At the r2SCAN level, La₃Pt₂Al₉ [Immm] shows a minimum Pt–Al interatomic distance of 2.53 Å, an Al–Al nearest-neighbor distance of 2.70 Å and a minimum La–Al interatomic distance of 3.22 Å.

At the r2SCAN+rVV10 level, La₅AsTe₅ [C2/m] shows a minimum La–As interatomic distance of 3.06 Å and a minimum La–Te interatomic distance of 3.15 Å.

At the r2SCAN level, SrPdIn [Pbcm] shows a minimum Pd–In interatomic distance of 2.79 Å and a minimum Sr–Pd interatomic distance of 3.12 Å.

At the r2SCAN+rVV10 level, C12H21ClO3Sn2 [P-1] shows a minimum H–C interatomic distance of 1.08 Å, a minimum C–O interatomic distance of 1.24 Å, a minimum Sn–O interatomic distance of 2.04 Å and a minimum Sn–Cl interatomic distance of 2.72 Å.

According to r2SCAN, Mn₂FeSe₄ [C2/m] has a minimum Fe–Se interatomic distance of 2.53 Å and a minimum Mn–Se interatomic distance of 2.54 Å.

According to r2SCAN+rVV10, Cs₃RbNa₂As₂ [P3m1] has a minimum Na–As interatomic distance of 3.13 Å, a minimum Rb–Na interatomic distance of 3.61 Å, a minimum Cs–Na interatomic distance of 3.67 Å and a minimum Cs–As interatomic distance of 3.68 Å.

At the r2SCAN level, Ti₃IrO [Cmcm] shows a minimum Ti–O interatomic distance of 2.11 Å and a minimum Ti–Ir interatomic distance of 2.59 Å.

At the r2SCAN+rVV10 level, SbI₂Br₃Cl₆ [C2/m] shows a minimum Sb–Cl interatomic distance of 2.37 Å and a minimum I–Br interatomic distance of 2.71 Å.

At the r2SCAN level, MgHf₂Nb₃N₆ [C2/m] shows a minimum Hf–N interatomic distance of 2.13 Å, a minimum Nb–N interatomic distance of 2.13 Å and a minimum Mg–N interatomic distance of 2.17 Å.

At the r2SCAN level, BaLa₂Rh [R-3m] shows a minimum La–Rh interatomic distance of 2.88 Å and a Ba–Ba nearest-neighbor distance of 4.25 Å.

At the r2SCAN level, Sr₂In [Pnma] shows a minimum Sr–In interatomic distance of 3.42 Å.

At the r2SCAN+rVV10 level, Cs₂ScI₅ [I4mm] shows a minimum Sc–I interatomic distance of 2.67 Å and a minimum Cs–I interatomic distance of 4.02 Å.

According to r2SCAN+rVV10, C6H6S5 [P21/c] has a minimum C–H interatomic distance of 1.09 Å, a C–C nearest-neighbor distance of 1.36 Å and a minimum C–S interatomic distance of 1.65 Å.

At the r2SCAN level, ScNi4Sb [F-43m] shows a Ni–Ni nearest-neighbor distance of 2.41 Å, a minimum Ni–Sb interatomic distance of 2.84 Å and a minimum Sc–Ni interatomic distance of 2.84 Å.

At the r2SCAN level, Pt₇CuGe₂ [I4/mmm] shows a minimum Pt–Ge interatomic distance of 2.52 Å, a minimum Pt–Cu interatomic distance of 2.76 Å and a Pt–Pt nearest-neighbor distance of 2.76 Å.

At the r2SCAN level, Lu₂FeGa₈ [P4/mmm] shows a minimum Fe–Ga interatomic distance of 2.46 Å, a Ga–Ga nearest-neighbor distance of 2.61 Å and a minimum Lu–Ga interatomic distance of 2.93 Å.

According to r2SCAN+rVV10, TiMo2Se4S2 [P3m1] has a minimum Ti–S interatomic distance of 2.43 Å and a minimum Mo–Se interatomic distance of 2.53 Å.

According to r2SCAN, Rb₂CeUO₆ [Fm-3m] has a minimum U–O interatomic distance of 2.09 Å, a minimum Ce–O interatomic distance of 2.26 Å and a minimum Rb–O interatomic distance of 3.08 Å.

At the r2SCAN level, AgAu4Zn15 [P4/mmm] shows a Zn–Zn nearest-neighbor distance of 2.73 Å, a minimum Au–Zn interatomic distance of 2.74 Å and a minimum Ag–Zn interatomic distance of 2.76 Å.

At the r2SCAN level, Mg₂Ni [I4/mmm] shows a minimum Mg–Ni interatomic distance of 2.63 Å.

According to r2SCAN, Ag12Ga3Sn [P4/mmm] has a minimum Ag–Ga interatomic distance of 2.86 Å, an Ag–Ag nearest-neighbor distance of 2.88 Å and a minimum Ag–Sn interatomic distance of 2.92 Å.

At the r2SCAN level, Ag₆MoF₁₂ [R-3] shows a minimum Mo–F interatomic distance of 1.89 Å and a minimum Ag–F interatomic distance of 2.20 Å.

According to r2SCAN+U, SrLaCuGaO₅ [Cm] has a minimum Ga–O interatomic distance of 1.82 Å, a minimum Cu–O interatomic distance of 1.93 Å, a minimum La–O interatomic distance of 2.41 Å and a minimum Sr–O interatomic distance of 2.50 Å.

According to r2SCAN+U, Ra₂MnB₆O₁₂ [R-3] has a minimum B–O interatomic distance of 1.32 Å, a minimum Mn–O interatomic distance of 2.22 Å and a minimum Ra–O interatomic distance of 2.84 Å.

At the r2SCAN+U+rVV10 level, KMgVCl₆ [C2/c] shows a minimum V–Cl interatomic distance of 2.38 Å, a minimum Mg–Cl interatomic distance of 2.48 Å and a minimum K–Cl interatomic distance of 3.07 Å.

According to r2SCAN+rVV10, GaPSe₄ [P2₁/c] has a minimum P–Se interatomic distance of 2.22 Å and a minimum Ga–Se interatomic distance of 2.40 Å.

At the r2SCAN level, hexagonal WSi₂ shows a Si–Si nearest-neighbor distance of 2.56 Å and a minimum W–Si interatomic distance of 2.58 Å.

At the r2SCAN level, Y₇S₈ [Fm-3m] shows a minimum Y–S interatomic distance of 2.75 Å.

At the r2SCAN+rVV10 level, C₅H₁₂Br₃Cu₂N [P-1] shows a minimum N–H interatomic distance of 1.03 Å, a minimum H–C interatomic distance of 1.09 Å, a minimum Cu–Br interatomic distance of 2.42 Å and a minimum H–Br interatomic distance of 2.44 Å.

According to r2SCAN, RaGeF₆ [R-3] has a minimum Ge–F interatomic distance of 1.80 Å and a minimum Ra–F interatomic distance of 2.87 Å.

According to r2SCAN+U, Li₃Fe₂HP₄O₁₄ [P-1] has a minimum H–O interatomic distance of 1.19 Å, a minimum P–O interatomic distance of 1.50 Å, a minimum Li–O interatomic distance of 1.91 Å and a minimum Fe–O interatomic distance of 2.01 Å.

According to r2SCAN+rVV10, Ca₂HfSe₄ [Pbam] has a minimum Hf–Se interatomic distance of 2.64 Å and a minimum Ca–Se interatomic distance of 2.89 Å.